silanol-terminated SiO₂ (α-cristobalite, (101) face) with 4.9 single ≡Si–OH sites per nm², O atom (in H3O3Si; bonded to H and O; accepting an H bond from O, donating an H bond to O) of the adsorbed product of the step O-SiH3* + O3 → O-SiH2(OOOH)* (earlier: SiH3(NiPr2) binds at O-H and loses NiPr2 as HNiPr2), adsorbed at an areal density of 0.61/nm² / r2SCAN ΔSCF on r2SCAN+rVV10 geometries (remark: its lab check passed, but had no case like this; the product may have lower forms; less sure, as electrons probably drifted into a level that the hole pulls down) / oxygen 1s ionisation energy referred to the adsorbate-free surface's vacuum level after calibration against a single measured line: 539.66 eV / ΔBE(O 1s) vs. the substrate peak: 1.69 eV / O 1s final-state shift vs. the substrate line: -0.01 eV
a-HfO₂ functionalized with OH at 6.7 groups/nm², surface O atom (bonded to Hf, and to Mo of the adsorbate; level with the adsorbate-free surface's top heavy atom) beside the adsorbed product of the step O-H* + MoO2Cl2 → O-MoO2Cl* + HCl, adsorbed at an areal density of 0.84/nm² / r2SCAN ΔSCF on r2SCAN+rVV10 geometries (remark: its lab check passed, but had no case like this; one small patch, and a learned potential made the glass; the product may have lower forms) / oxygen 1s ionisation energy referred to the adsorbate-free surface's vacuum level after calibration against a single measured line: 535.54 eV / ΔBE(O 1s) vs. the substrate peak: 1.19 eV / O 1s initial-state shift vs. the substrate line: 1.19 eV / O 1s final-state shift vs. the substrate line: 0.00 eV
bare Co(0001), O atom (bonded to Mo, and to Co of the surface) of intact adsorbed MoO2Cl2, coverage 1.19 per nm² / PBEsol ΔSCF on r2SCAN+rVV10 geometries (remark: its lab check passed, but had no case like this; partly dissociated, with a bond stretched by over 18%; at best metastable, as a reacted form is lower) / binding energy of the O 1s photoemission line (zero at the Fermi level, calibrated using one measured line): 530.25 eV
adsorbate-free Rh (111) facet, O atom (bonded to H and O, and to Rh of the surface) of intact adsorbed H2O2, adsorbed at an areal density of 1.01/nm² / PBEsol ΔSCF on r2SCAN+rVV10 geometries (remark: at best metastable, as a reacted form is lower) / binding energy of the O 1s photoemission line (zero at the Fermi level, calibrated using one measured line): 533.04 eV
a-Al₂O₃ between tungsten (110) contacts, mean line of the regular O atoms 3 to 5.5 Å from the metal in the amorphous Al2O3 in a stack / PBEsol ΔSCF on r2SCAN geometries (remark: one small model of the interface; the stack has a lower, rebuilt form; the oxide's binding energies are probably too high) / oxygen 1s photoelectron binding energy E_b below the Fermi level, calibrated to one experimental reference line: 532.00 eV
amorphous Al2O3 with 7.2 F per nm², surface O atom (bonded to 2 Al, and to Si of the adsorbate; 2.1 Å below the adsorbate-free surface's top heavy atom) beside reacted SiF4 (split into F3Si (on Al, F and O) and F (on Al)), coverage 0.90 per nm² / PBEsol ΔSCF on r2SCAN+rVV10 geometries (remark: its lab check passed, but had no case like this; one small patch, and a learned potential made the glass; the surface is metastable, as it has a lower form; other products may be lower) / oxygen 1s ionisation energy referred to the adsorbate-free surface's vacuum level after calibration against a single measured line: 539.09 eV / ΔBE(O 1s) vs. the substrate peak: 1.35 eV
Ir(111) with one fcc-bound O atom per four top-layer Ir atoms (2×2 periodicity), O atom (in C2H3O; bonded to C, and to Ir of the surface) of reacted acetic acid (split into C2H3O (on Ir and O) and OH (on Ir)), adsorbed at an areal density of 0.98/nm² / PBEsol ΔSCF on r2SCAN+rVV10 geometries (remark: other products may be lower) / binding energy of the O 1s photoemission line (zero at the Fermi level, calibrated using one measured line): 531.34 eV
Si(100)-(2×1) with every dimer capped by one OH and one H, the OH groups aligned on one side of the row, O atom (in a molecule with no bond to the surface; bonded to C; accepting an H bond from O) of intact adsorbed acetic acid, adsorbed at an areal density of 0.85/nm² / PBEsol ΔSCF on r2SCAN+rVV10 geometries (remark: at best metastable, as a reacted form is lower) / oxygen 1s ionisation energy referred to the adsorbate-free surface's vacuum level after calibration against a single measured line: 536.65 eV